Calculated properties

thermal ALD of Pt on Pt(111) from Pt(CH2CHCH2)2, then O2, then CH3OH, doses: 10 Pa for 2 s then 100 Pa for 10 s then 100 Pa for 10 s, with 5 s purges | a mean-field microkinetic model on rev-vdW-DF2 (worse than guessing on published processes) (remark: this model missed its lab check; depends on steps whose barriers are unknown; the precursor already loosens a ligand as it lands; the model has no sink for the precursor's carbon, so any that stays limits growth; unlimited, CVD-like growth from an endless supply of gas, with solid C favoured) | net Pt growth per cycle (100 °C): 45 atoms/nm² | net Pt growth per cycle (200 °C): 19000 atoms/nm² | net Pt growth per cycle (400 °C): 20 atoms/nm²